Simulation summary

crystal	space group	method	result
SrNi2V2O8	I41cd	HSE06, on the structure from r2SCAN+U, of the electrons alone, at long wavelengths	birefringence magnitude 0.022; real part of the refractive index 2.046
Mg2Ni3Zn	R-3m	r²SCAN	formation energy -0.21 eV per atom